Calculated properties

According to r2SCAN, a Ga atom (bonded to 5 O; 3.75 Å from the defect) at an O vacancy (charge 0; the missing O was bonded to 2 In and 2 Ga; nearest metals Ga at 1.3 Å, In at 1.9 Å, In at 2.2 Å, Ga at 2.6 Å and Ga at 3.6 Å) in amorphous In-Ga-O with In:Ga = 1:1 (remark: such values missed their lab check; a learned potential made the glass) has a C_Q (e²qQ/h) of ⁷¹Ga of -16.3 MHz and an EFG asymmetry parameter η of 0.80.

According to r²SCAN ΔSCF on r²SCAN+rVV10 geometries, a surface O atom (bonded to Si, and to Ga of the adsorbate; accepting an H bond from O; 0.1 Å below the adsorbate-free surface's top heavy atom) beside reacted Ga(NEt2)3 (turned into C12H31GaN3 (with H from the slab, on O)) on α-cristobalite SiO<sub>2</sub>(101) slab with single (Q3) silanols at a coverage of 4.9 nm⁻² (θ = 0.61 nm⁻²) (remark: its lab check passed, but had no case like this; other products may be lower) has an O 1s binding energy (referenced to the vacuum level of the adsorbate-free surface, calibrated to one measured line) of 536.63 eV, an O 1s CLS relative to the substrate component of -1.34 eV, an O 1s XPS shift due to initial-state effects, measured from the substrate's own peak of -0.74 eV and a final-state (screening) contribution to the O 1s binding energy shift from the substrate line of -0.60 eV.

At the r2SCAN level, the Al<sub>La</sub>-Ge<sub>La</sub> associate in hexagonal La<sub>2</sub>O<sub>3</sub> (P-3m1, No. 164) (charge -1, C1 but nearly Cs symmetry, local vibrational mode: the highest of 4, mainly a stretch of O-Al) (remark: its lab check passed, but had no case like this) shows a vibrational frequency in the harmonic approximation of 718 cm-1 and a harmonic vibrational frequency with ¹⁸O substituted for ¹⁶O at an O site 1.77 Å from the defect Al atom of 699 cm-1.

At the level of a mean-field microkinetic model on optB88-vdW//rev-vdW-DF2 (worse than guessing on published processes), thermal ALD of rhodium on the (211) surface of rhodium by sequential exposure to [Rh(η5-C5H4Et)(η4-1,3-cyclohexadiene)] and N<sub>2</sub>H<sub>4</sub> (doses: 10 Pa for 2 s then 100 Pa for 10 s, with 5 s purges, chd: 1,3-cyclohexadiene) (remark: this model missed its lab check; every site acts as a step edge in the model; the precursor already loosens a ligand as it lands; the model has no sink for the precursor's carbon, so any that stays limits growth) shows an onset temperature of the ALD window in a scan from 50 to 400 °C of 350 °C.

At the HISS level, Ta replacing Hf near the interface of an amorphous HfO<sub>2</sub> layer on amorphous SiO<sub>2</sub> (0.1 Å into the amorphous HfO2 from interface 2, at a site bonded to 7 O, Fermi level at the VBM of amorphous HfO2, against bcc Ta and hcp Hf) (remark: one site in one model; includes a wider rearrangement of the stack; a hybrid's energy for a metal is a doubtful reference; not checked against measurements) shows a formation energy (q = +1) of -1.65 eV, a formation energy (q = 0) of 3.17 eV and a formation energy (q = -1) of 7.99 eV.

According to PBEsol on r²SCAN geometries, an Mg atom occupying an Zr site in amorphous Cu<sub>50</sub>Zr<sub>50</sub> (averaged over sites) (remark: not checked against measurements; a learned potential made the glass; only 1 site gave a value) has a formation energy of the substitutional atom, bulk Mg and Zr references of 0.16 eV.

At the ωB97M-V/SMD//B3LYP-D4 level, the second transition state in the aqueous cleavage of the Sn-O bond of Sn(CH3)(OH)2-OSn(OH)2CH3 (a cluster model of a tin-oxo resist) by HF with H3O⁺ (3 further explicit waters, etchant at 1 mol/L, its parts already together, a path on which the metal first binds the new group; at this point: Sn-O breaks and H transfer) shows a WBI of the Sn–O bond to the leaving group of 0.09, an IAO net charge q(Sn) of the central atom of 1.90 e and a net atomic charge of the leaving O from IAO population analysis of -0.89 e.

At the r²SCAN+rVV10 level, a short-circuited IrO<sub>2</sub>(100)/Hf<sub>0.5</sub>Zr<sub>0.5</sub>O<sub>2</sub>(001)/IrO<sub>2</sub>(100) capacitor with a polar Pca2_1 film and O-terminated electrodes (8 cation planes thick, ordered alloy, rutile IrO2 strained to fit the film, abrupt single-domain model, polarization counted from cubic fluorite, with 1 O added for each outermost cation at its top interface, polarized away from the top interface, planes counted from the interface that the polarization points away from) (remark: not checked against measurements; the film became distorted at an interface) shows an out-of-plane polar shift between the cation and anion sublattices at cation layer 7 of 0.16 Å.

According to rev-vdW-DF2, the surface reaction Ni(CO)<sub>2</sub>(a) → Ni(CO)(a) + CO(a) on Si-terminated NiSi<sub>2</sub>(111) with Ni preadsorbed at 15.6 atoms nm⁻² (surface cell area 1.15 nm²) has a length of the breaking Ni-C bond in the transition state of 3.65 Å, a magnitude of the imaginary vibrational wavenumber at the saddle point, slab kept rigid of 32 cm-1, a net charge on the adsorbate at the saddle point (Bader partitioning) of -0.41 e and a change in forward activation energy on including zero-point energy of 0.00 eV.

According to rev-vdW-DF2, the reaction Cu(hfac)(cod)* → Cu(cod)* + hfac* on Al-terminated θ-CuAl2(001) precovered with 1.6 hfac per nm² (1.83 nm² cell, cod: 1,5-cyclooctadiene, hfac: hexafluoroacetylacetonate) (remark: this method missed its lab check on clean surfaces' barriers; the barrier may be far too high, as the path may not begin at the reactant's lowest pose; the surface itself rearranges; the layer rearranges into a higher form than its reference, and a lower one may exist) has an E<sub>TS</sub> − E(gas-phase reactant) of -1.48 eV.

According to RPBE, Co (Fm-3m) (in shear on (111) along [11-2], other stresses relaxed) (remark: not checked against measurements; in PBEsol an instability sets in before the peak) has a shear strain (engineering) at peak stress of 14 %.

At the r²SCAN+rVV10 level, initially clean Cu<sub>2</sub>O(111) with 4.8 adsorbed HCl molecules per nm² (1.24 nm² surface cell) (remark: a rebuilt layer, which a real surface needn't reach; from a provisional projection) shows a ⟨ICOHP⟩ of H–O bonds, added H bound to 1 O of -8.73 eV and a mean ICOBI per H–O bond, added H with 1 O neighbors of 0.70.

According to RPBE on rescaled r²SCAN geometries, I trapped at a vacancy of Si in TiSi2 (Cmcm) (the lowest of the inequivalent Si sites) (remark: not checked against measurements; the lowest interstitial has a host atom off its site, which may take a high barrier to reach; the small cell strains the interstitial, raising its energy; includes the vacancy's move to another kind of site) has a log₁₀(N<sub>vac</sub>/N<sub>host</sub>) for a trapped I fraction of 0.5 at T = 100 °C of -65.9, a log₁₀(N<sub>vac</sub>/N<sub>host</sub>) for a trapped I fraction of 0.5 at T = 400 °C of -36.6 and a log₁₀(N<sub>vac</sub>/N<sub>host</sub>) for a trapped I fraction of 0.5 at T = 800 °C of -22.9.

At the DD-r²SCAN level, interstitial Fe in zinc-blende GaAs (F-43m) (in its lowest form at each charge) shows an algebraically smallest eigenvalue of P<sub>ij</sub>, the elastic dipole tensor, in the +2 charge state with E<sub>F</sub> at the valence-band edge (positive if the crystal expands) of 7.2 eV, a middle eigenvalue of the elastic dipole tensor, charge state +2, E<sub>F</sub> at the valence band maximum (positive for lattice expansion) of 7.2 eV and a largest principal elastic dipole component, q = +2, Fermi level referenced to and set at the VBM (positive sign for lattice dilation) of 8.4 eV.

At the HISS level, Ru<sub>Zn</sub> in wurtzite ZnO (M<sub>tot</sub> = 1 μ_B at q = +3, M<sub>tot</sub> = 0 μ_B at q = +2) shows a generalized coordinate change ΔQ, charge states +3/+2 of 2.40 amu^½ Å and a maximum atomic displacement between charge states +3 and +2 of 0.16 Å.

According to PBEsol, Mn solute at the bcc Mo Σ7 (321)[-111] STGB (GB solute coverage = 1.08 atoms nm⁻²) (remark: the same calculation in r2SCAN missed its lab check) has a lowest segregation energy E<sub>seg</sub>,min with respect to the most stable solute site in bulk Mo (negative if bound) of -0.82 eV.

According to PBEsol on r²SCAN geometries, magnesium diffusion by exchange with a vacancy in RuTi (Pm-3m, No. 221) (occupying the Ru lattice site, associated with a missing Ru atom) (remark: not checked against measurements; an upper bound; activation energies built on it missed their lab check) has a migration barrier in all three dimensions of 4.16 eV and a highest saddle-point energy for solute jumps, relative to the most stable solute–vacancy pair of 3.28 eV.

At the HSE06 level, the V<sub>Al</sub>-H<sub>i</sub> associate in theta-Al<sub>2</sub>O<sub>3</sub> (charge -1, spin 1/2, on the Al site with 4 O at a mean 1.77 Å, about Cs symmetry, nucleus: Al with 4 O at 1.75 to 1.80 Å, 3.13 Å from the atom with the most spin, mean of 2 alike) (remark: the isotropic part lacks core polarization) shows a smallest-magnitude principal value of the ²⁷Al hyperfine tensor of 0.05 MHz, an intermediate-magnitude principal value of the ²⁷Al hyperfine tensor of -1.65 MHz and an aluminum-27 A-tensor principal value with the largest magnitude of -1.70 MHz.

At the r²SCAN+rVV10 level, the reaction W(CO)6 → W(CO)5* + CO* (dissociative adsorption) on bare Ir(111) (1.02 nm² cell) (remark: not checked against measurements; other bonds change too) shows a ΔE<sub>rxn</sub> from the separated reactants to the product of -3.38 eV.

At the r²SCAN with half a core hole level, an O atom (neighbours Zn at 1.93 Å (which has 4 O), Zn at 1.94 Å (4 O), Zn at 1.96 Å (4 O), Zn at 2.05 Å (5 O); 2.56 Å from the defect) at an O vacancy (charge 0; the missing O was bonded to 1 Ga and 3 Zn; nearest metals Ga at 1.4 Å, Zn at 1.6 Å, Zn at 2.2 Å, Zn at 2.3 Å and Zn at 3.2 Å) in amorphous Ga-Zn-O with Ga:Zn = 1:2 (broadened by 1 eV, energy scale aligned to the experimental peak of ZnO) (remark: such values missed their lab check; a learned potential made the glass) shows an E<sub>onset</sub> (O K-edge, σ = 0.25 Mb) of 531.96 eV, an absorption-weighted mean photon energy ⟨E⟩ at the O K edge from 528 to 548 eV of 539.05 eV, an E<sub>peak</sub> (O K-edge XAS, peak 1 of 2) of 535.5 eV and a position of the 2nd of 2 oxygen K-edge absorption peaks of 544.2 eV.

According to rev-vdW-DF2, CH<sub>3</sub>CH<sub>2</sub>I adsorbed on the Ru(0001) surface precovered with 4.9 × 10^14 I atoms/cm² (surface cell area 1.02 nm²) has a closest I(ads)–Ru(surf) contact of 2.77 Å, a r<sub>max</sub>(C–H), adsorbate-internal bonds of 1.10 Å, a d(C–C) in the adsorbate of 1.51 Å and a C–I bond distance in the adsorbate of 2.22 Å.

At the LAK on r²SCAN geometries level, an In atom (with a share of the trapped electrons; neighbours O at 2.11, 2.20, 2.21 and 2.27 Å; nearest metal In at 3.02 Å; 3.26 Å from the defect) at interstitial H (charge -1; as a hydroxyl; nearest metals Zn at 2.4 Å, Zn at 2.5 Å, Ga at 2.9 Å, Ga at 3.2 Å and In at 3.3 Å) in non-crystalline In–Ga–Zn oxide with [In]:[Ga]:[Zn] = 3:1:2 (remark: such values missed their lab check, which had only other elements; a learned potential made the glass; it may ionize in a larger cell; metals trap two of the electrons, and in HSE06 such forms are almost never as stable as charge +1; includes a lasting rearrangement of the glass) shows a ¹¹⁵In quadrupolar coupling constant C_Q of 298 MHz and an EFG asymmetry parameter η of 0.29.

At the optB88-vdW//rev-vdW-DF2 level, the reaction Ru(acac)2* + H* → Ru(acac)* + Hacac* on Al/Ru-terminated RuAl(110) (Hacac: acetylacetone (enol), acac: acetylacetonate) (remark: this method puts whole depositions too far uphill) shows a reaction energy with each species adsorbed separately of 0.53 eV.

At the LAK on r²SCAN geometries level, an In atom (bonded to 4 O; to 5 O without the defect; 2.33 Å from the defect) at an O vacancy (charge 0; the missing O was bonded to 4 In; nearest metals In at 1.9 Å, In at 2.3 Å, In at 2.6 Å, In at 2.6 Å and In at 2.8 Å) in amorphous In-Ga-Zn oxide (In:Ga:Zn = 3:1:1) (remark: such values missed their lab check, which had only other elements; a learned potential made the glass; it may ionize in a larger cell) shows a ¹¹⁵In quadrupolar coupling constant C_Q of -343 MHz.